{"compound": "Zr3SnO8", "space_group": "P-43m", "system": "(100) surface plane", "method": "r2SCAN+rVV10", "surface energy [J/m²]": 1.8}